Mg5RhAg (P4/mmm) was studied in PBEsol, where its volume equals 19.4 Å³ per atom.
Within r2SCAN+rVV10, trigonal VPt4S6Se4 (P3m1) is found to have a volume of 19.6 Å³ per atom.